The (111) facet of antifluorite potassium hexachloroplatinate(IV) [Fm-3m] (11.5 Å film) was studied in PBE, where its surface energy equals 0.06 J/m².